Computed values

We ran LAK on a (110) film of SnSe (about 8 Å thick) and found that its ionization potential is 4.59 eV.

We ran GGA-PBEsol on Nb2FeB2 in P4/mbm and found that its density of states within about 0.4 eV of the Fermi energy is 0.527 states/eV per atom, its spin polarisation in the vicinity of the Fermi level is 37.48 %, its maximum atom-resolved spin moment is 1.611 μB and its atomic orbital magnetic moment (most magnetic element) is 0.043 μB.

We ran HSE on the (100) surface of monoclinic Pd2AuAg2In2 in C2/m (4.6 Å film) (remark: doubtful) and found that its work function is 4.14 eV.

When monoclinic PdPt5Cu4 in P2/m is calculated with GGA-PBEsol, the average bond length from Pt to its 12 closest atoms is 2.719 Å and the average bond length from Pd to its 12 closest atoms is 2.758 Å.

When the (11-20) surface of BaZn2Al in R-3m (6.6 Å film) is calculated with r²SCAN, the E_surf is 0.67 J/m2.

We ran r²SCAN on Zn replacing Ag in trigonal Ca3Ag3As2Sb in P31m (1 in 18) (remark: doubtful) and found that its energy of substitution is 0.80 eV.

We ran r²SCAN on Ta substituting for Ir in Nb3Ir in Pm-3n (1 in 8) and found that its density of states within about 0.4 eV of the Fermi energy is 0.682 states/eV per atom.

We ran EV93 on monoclinic Zr2CoNi in P21/m and found that its density of states within about 0.4 eV of the Fermi energy is 0.827 states/eV per atom.

When a sheet of Ti2CF2 in P-3m1 (2 layers) is calculated with r²SCAN, the computed energy band gap is 0.00 eV.

When Pb replacing Ge in hexagonal Hf3Ti2Ge3 in P63/mcm (1 in 12) is calculated with HSE, the density of states within about 0.4 eV of the Fermi energy is 0.387 states/eV per atom.

When N replacing O (site 4 of 8) in monoclinic NbWV2O8 in Cm (1 in 24) is calculated with GGA-PBEsol, the density of states within about 0.4 eV of the Fermi energy is 0.417 states/eV per atom, the spin polarisation in the vicinity of the Fermi level is 56.56 %, the total magnetization of the cell is 11.99 μB and the maximum atom-resolved spin moment is 1.480 μB.

We ran r²SCAN on Al replacing Rh in L12 NbRh3 (16.7% Al) and found that its density of states within about 0.4 eV of the Fermi energy is 0.610 states/eV per atom.

We ran optB88-vdW on Bi replacing Se (site 3 of 3) in trigonal NbMoSe3Te in P-3m1 (1 in 18) (remark: doubtful: it includes the strain energy of another functional's geometry) and found that its energy of substitution is 1.95 eV.

We ran HISS on Sn replacing Si in anticotunnite Mg2Si (1 in 16) and found that its density of states within about 0.4 eV of the Fermi energy is 0.120 states/eV per atom.

When the (11-20) surface of rhombohedral SnGe8C in R3m (7.9 Å film) is calculated with r²SCAN, the electron affinity (EA) is 4.61 eV.

We ran r2SCAN+rVV10 on the (110) surface of tetragonal Ti4MoCo3 in P4/mmm (10.7 Å film) and found that its work function is 4.34 eV.

When Re replacing Ta in orthorhombic TaVO5 in Pnma (1 in 4) is calculated with GGA-PBEsol (remark: doubtful: the moment doesn't fit the electron count, so bands are partly filled on this k-mesh), the total magnetization of the cell is 1.335 μB and the maximum atom-resolved spin moment is 0.436 μB.

We ran r²SCAN on Sr replacing In in rock-salt InSe (1 in 16) and found that its lattice constant a is 5.896 Å, its average bond length at the dopant site (6 nearest neighbors) is 3.009 Å and its relative variation of the volume per atom is 1.614 %.

We ran r²SCAN on tetragonal K2MgSnS4 in I-42m and found that its electron effective mass is 0.45 m_e.

When the (010) surface of monoclinic Ga4AlAsSb4 in Cm (4.3 Å film) is calculated with HISS, the computed lowest direct band-gap energy E_dir is 2.188 eV.

We ran GGA-PBEsol on the (100) surface of tetragonal BaIn3Bi in I4mm (7.3 Å film) (remark: doubtful: the cells may differ in a second way, such as a distortion that only some of them made, so their differences needn't come from the stated change) and found that its work function is 3.61 eV.

We ran MS2 on rhombohedral HfV2MoO6 in R3 and found that its maximum atom-resolved spin moment is 1.913 μB.

When the (100) surface of tetragonal HfZrNb2Sn2 in I4mm (4.0 Å film) is calculated with r2SCAN+SOC, the density of states within about 0.2 eV of the Fermi energy is 1.298 states/eV per atom.

When Pb substituting for Al in SrNiAl2 in R-3m (1 in 16) is calculated with r²SCAN, the energy of substitution is 0.24 eV.

We ran MACE-MPA-0 (machine-learned potential) on a neutral Te-on-Se antisite in orthorhombic Cd6SSe2Te3 in Pmm2 (24-atom cell, from the pure elements) and found that its energy of formation is 0.26 eV.

In the lab, undoped Mo3S4 (Mo6PbS8 type, R-3) shows a band gap of 0 eV (a metal, no gap). When Se replacing S (3-fold site) in Chevrel-phase Mo3S4 (1 in 16) is calculated with HSE, the computed largest energy gap near the Fermi level is 0.611 eV and the computed energy of the lowest unoccupied state relative to the highest occupied state is 0.000 eV.

We ran optB88-vdW on Au replacing Ag (next to 2 Ag, 4 Cu, 2 In and 3 Sn) in monoclinic Ag3Cu2InSn2 in Pm (1 in 12) (remark: doubtful: it includes the strain energy of another functional's geometry) and found that its energy of substitution is -0.21 eV.

When the (100) surface of Ga2Al3As3Sb2 in Imm2 (8.3 Å film) is calculated with optB86b-vdW, the ionization potential is 4.91 eV.

We ran r²SCAN on a neutral Ga interstitial in Sr2Au4Ga3Al in P-4m2 (30-atom cell, from the pure elements) and found that its energy of formation is 1.39 eV.

When As replacing Si (site 1 of 2) in tetragonal CaLaAg4Si4 in P4/mmm (1 in 16) is calculated with r²SCAN, the lattice constant a is 4.282 Å, the unit cell dimension c is 10.65 Å, the average bond length at the dopant site (5 nearest neighbors) is 2.723 Å and the relative variation of the volume per atom is 0.578 %.

We ran GGA-PBEsol on a neutral Si-on-Co antisite (next to 3 Ge, 8 Ni and 2 Si) in monoclinic Co2Ni6SiGe3 in Pm (24-atom cell, from the pure elements) and found that its energy of formation is 1.23 eV.

When the (001) surface of monoclinic Ti2NbPd8 in C2/m (12.0 Å film) is calculated with r²SCAN, the E_surf is 1.90 J/m2.